Computed values

| compound | symmetry | system | theory | result |
|---|---|---|---|---|
| RuLuBa2O6 | Fm-3m, cubic | - | r²SCAN | total magnetic moment per atom 0.3 μ_B/atom |
| Sn2VTiS8 | P-3m1, trigonal | -3.6% biaxial strain in the (0001) plane | LDA | total magnetic moment per atom 0.1 μ_B/atom |
| NbV2As | Cmcm | - | r²SCAN | ρ_calc 7.475 g/cm^3; mean NN distance 2.506 Å; cell length a 3.370 Å; unit cell dimension b 9.442 Å; c-axis length 7.531 Å; average nearest-neighbor distance at the 9-coordinate As site 2.537 Å |
| Fe3As | Pm-3n | - | LDA | density of states within about 0.2 eV of the Fermi energy 0.674 states/eV per atom; spin polarization near the Fermi level -32.01 %; largest atomic spin magnetic moment 2.193 μB |